DFT results

Calculations on Mg2PbP2 in P-4m2 with SCAN (remark: doubtful: it includes the strain energy of another functional's geometry) yield an E_f of -0.30 eV per atom. Calculations on orthorhombic BaPbHfZrO6 in Pmmm with GGA-PBE yield an E_f of -2.92 eV per atom. Calculations on cubic Mn3AsC in Pm-3m with MACE-MPA-0 (machine-learned potential) (remark: not the ground state) yield an E_f of -0.05 eV per atom. Calculations on RhCoAl2 in P4/mmm with GGA-PBEsol yield an E_f of -0.83 eV per atom. Calculations on rhombohedral Co-Pd-Ni compound Co3Pd2Ni2 in R3m with rVV10 (remark: doubtful: it includes the strain energy of another functional's geometry) yield an E_f of 0.09 eV per atom. Calculations on tetragonal hafnium zirconium selenide (HfZrSe4) in I41/a with PET-OMAD-S (machine-learned potential) yield an E_f of -1.07 eV per atom. Calculations on BaMnSbBi in I4/mmm with r²SCAN (remark: doubtful: it includes the strain energy of another functional's geometry) yield an E_f of -0.79 eV per atom. Calculations on monoclinic W5Ge4Si6 in Cm with r²SCAN (remark: doubtful: it includes the strain energy of another functional's geometry) yield an E_f of -0.11 eV per atom. With GGA-PBE, we obtain for hexagonal Ge6SiO8 in P63mc (remark: doubtful: it includes the strain energy of another functional's geometry) an E_f of -1.41 eV per atom. Calculations on normal spinel Mg2SnO4 in Fd-3m with GGA-PBE yield an E_f of -2.22 eV per atom. Calculations on SnHg3Se2Te2 in Pm with SevenNet-0 (machine-learned potential) (remark: doubtful: it includes the strain energy of another functional's geometry) yield an E_f of -0.16 eV per atom. Calculations on Bi2InGaO6 in P-6m2 with r²SCAN (remark: doubtful: it includes the strain energy of another functional's geometry) yield an E_f of -1.56 eV per atom.